Computed values

## clean (-111) facet of m-HfO2, etch step SF6(g) → 3 F (each on 1 Hf) + SF3 (near the surface, with no covalent bond to it), where the SF3 is held as a cation (SF6 breaking its S-F bond), 1.31 nm² cell
HSE06-D3(BJ)//r²SCAN+rVV10 results
remark: not checked against measurements
adsorption energy E_ads prior to reaction, with negative values for exothermic adsorption: -0.39 eV

## 4H-SiC:Ge (P63mc, [Ge] = 1.3×10²¹ cm⁻³, 2.78% of Si sites), periodic array of neutral dopants, site beside 4 C (hexagonal), at the undoped r2SCAN lattice, site symmetry 3m, no spin-orbit coupling
LAK on r²SCAN geometries results
remark: the same calculation in HSE06 missed its lab check; another form is close in energy, and other methods may prefer it
calculated bandgap shift upon doping, measured between the host-like band edges: 0.012 eV

## Pca2₁ HfO2 with 6.25% Sc on cation sites, compensated by vacancies on 1.56% of O sites, (001) film at +1% biaxial strain, one quasi-random Hf30Sc2O63 cell, single domain, axis 1 the long one and 3 along the polarization as counted from fluorite
DFT (r2SCAN) results
remark: not checked against measurements
C44: 87 GPa
C55: 77 GPa
C66: 114 GPa

## SiO2 (amorphous), one NH3 molecule, at one cell's lowest site, centred 2.28 Å from the nearest atom of the undisturbed glass, closest contact N to Si 2.03 Å, at rest
r²SCAN+rVV10 results
remark: a learned potential made the glass
q_Bader(molecule): 0.06 e
maximum bond length in the molecule: 1.023 Å
Δr_max of the host atoms: 0.27 Å
strain energy E_strain of the host glass: 1.12 eV

## SiCl4/Mo(110) adsorption system
rev-vdW-DF2 results
remark: this method missed its lab check
binding energy to the surface (negative if bound): -0.67 eV
formation energy relative to HCl(g), SiH4(g) and H2(g): -3.82 eV

## Ag adatom on Ag(100)
r²SCAN+rVV10 results
remark: this method missed its lab check on metal adatoms
E_ads (vs. isolated atom, negative = bound): -2.579 eV

## selenium substituting for germanium in a free-standing black-phosphorus-like puckered GeSe monolayer
r²SCAN+rVV10 results
remark: the same atoms are lower as another defect; such values missed their lab check
donor level (1+/0) above Ev: -0.23 eV
donor level (1+/0) below Ec: 1.84 eV
position of the +1/0 defect transition level relative to E_vac: -5.22 eV
acceptor level (0/1-) above Ev: 0.77 eV
acceptor level (0/1-) below Ec: 0.84 eV
position of the 0/-1 defect transition level relative to E_vac: -4.22 eV

## clean Ir(111), surface Ir atom (bonded to H and 9 Ir, and to C of the adsorbate; level with the adsorbate-free surface's top heavy atom) beside intact adsorbed RuCp2, coverage 0.98 per nm²
r²SCAN on r²SCAN+rVV10 geometries results
remark: partly dissociated, with a bond stretched by over 18%; at best metastable, as a reacted form is lower
Bader charge on Ir in the ground state: 0.00 e
final-state Bader charge of Ir, including the core-hole charge: -0.15 e

## initially bare monoclinic ZrO2(-111), after adsorbing 10.5 HCl per nm², 1.33 nm² cell
r²SCAN+rVV10 results
remark: a rebuilt layer, which a real surface needn't reach
ΔE_vac vs. the unmodified surface (referenced to the potential deep in the slab): 0.62 eV

## reaction Ni(acac)2* → Ni(acac)* + acac* on Al/Ni-terminated NiAl(110) precovered with 2.4 CH3 per nm², 1.64 nm² cell, acac: acetylacetonate
harmonic transition-state theory on rev-vdW-DF2 results
remark: this method missed its lab check on clean surfaces' barriers; only an estimate, as no saddle converged; may be too fast, as any rise to the separated fragments isn't counted
lg(k_fwd/s⁻¹) at 200 °C: 7.4
lg(k_fwd/s⁻¹) at 300 °C: 8.3
lg(k_fwd/s⁻¹) at 400 °C: 9.0

## fluorinated wurtzite ZnO(10-10), with 11.9 F per nm², reaction Zn* + F* + CH4(g) → Zn(CH3)* + HF(g) at a top Zn atom (originally bonded to 4 F and 1 O), 1.34 nm² cell
rev-vdW-DF2//r²SCAN+rVV10 results
remark: not checked against measurements; the surface is metastable, as it has a lower form
ligand-uptake reaction energy: 1.27 eV

## amorphous InGaZnO_x (In/Ga/Zn molar ratio 4/1/1), O atom (bonded to 2 In, 1 Ga and 1 Zn; 2.80 Å from the defect) at an O vacancy holding one H (charge +1; as H on metal; the missing O was bonded to 2 In and 2 Ga; nearest metals Ga at 1.8 Å, Ga at 2.0 Å, In at 2.3 Å, In at 2.4 Å and Ga at 3.4 Å)
HSE06 on r²SCAN geometries results
remark: such values missed their lab check; a learned potential made the glass
oxygen-17 quadrupolar coupling C_Q: -1.89 MHz